First-principles data

DFT (r2SCAN) predicts that As2CuFe2Li (space group P4/nmm) has a density of 6.43 g cm⁻³, an energy relative to the most stable decomposition products of 27 meV/atom, an energy of cohesion of 3.68 eV per atom and a density of states at the Fermi level of 0.47 per eV per atom.
r²SCAN+rVV10 predicts that Cl16NaTi6 (space group P-3m1) has a ΔEf of -1.98 eV per atom.
DFT (r2SCAN) predicts that Cl6NaU2 (space group P-3) (remark: the magnetic order is undecided) has a largest site-resolved magnetic moment of 3.12 Bohr magnetons, a saturation magnetization of 0.37 T, an unsigned degree of spin polarisation at EF of 100 % and a lowest energy among non-FM spin configurations, referenced to FM of 3 meV per magnetic atom.
r²SCAN+U fit to orders predicts that CrNiO5P (space group C2/c) (transition: Curie) has a Weiss temperature θ from a fit to spin-configuration energies of -47 K, a magnon bandwidth W from a fit to the energies of magnetic configurations of 18 meV and a spin-wave stiffness constant from a fit to the energies of magnetic configurations of 68 meV Å².
spin-polarised G0W0@HSE06 (with PBE+U's spin-orbit coupling added) gives rhombohedral La2MnNiO6 (start: HSE06) a QP band gap Eg (G0W0/HSE06, with SOC) of 3.30 eV, an exchange splitting of the conduction band minimum from G0W0 on top of HSE06 including spin-orbit coupling of 0.82 eV and a separation between the CBM and the lowest empty d state in spin-orbit-corrected one-shot GW starting from HSE06 of 0.00 eV.
DFT (PBE) predicts that Ca5Pt2Sn (space group I4/mcm) has a density of 5.25 g cm⁻³, an energy relative to the most stable decomposition products of -20 meV/atom, an energy of cohesion of 3.77 eV per atom and a density of states at the Fermi level of 0.52 per eV per atom.
DFT (PBE) predicts that S5Sc3Tm2 (space group R-3m) has a bulk modulus B0 of 100 GPa.
hybrid DFT (HSE06) gives H2Mg2O3 (space group P-3m1) a theoretical Eg (direct) of 5.90 eV.
r²SCAN+rVV10 predicts that H4NaO8Si2Tl (space group P1) has a theoretical band gap of 2.27 eV.
r²SCAN+rVV10 gives TlCuP2S6 (space group R3) a ΔEf of -0.30 eV per atom.
DFT (r2SCAN) gives CoHf5In2 (space group I4/mcm) a ΔEf of -0.22 eV per atom.
r²SCAN+rVV10 predicts that Fe2ScTa (space group Fm-3m) has a ΔEf of 0.00 eV per atom.
DFT (PBE) gives ordered Na0.5Li0.5BF4 (space group F-43m) a density of 2.35 g cm⁻³, an energy relative to the most stable decomposition products of 80 meV/atom and an energy of cohesion of 4.92 eV per atom.
DFT (r2SCAN) gives Li2LuScO4 (space group P2/c) a density of 5.71 g cm⁻³, an energy relative to the most stable decomposition products of 65 meV/atom and an energy of cohesion of 6.01 eV per atom.
r²SCAN+U predicts that V3O4F2 (space group Pmn21) has a mean atomic volume of 10.5 Å³/atom.
r²SCAN+rVV10 gives Cl6Cs2Fe (space group I4/mmm) a largest site-resolved magnetic moment of 3.49 Bohr magnetons, a saturation magnetization of 0.18 T, an unsigned degree of spin polarisation at EF of 100 % and a lowest energy among non-FM spin configurations, referenced to FM of 18 meV per magnetic atom.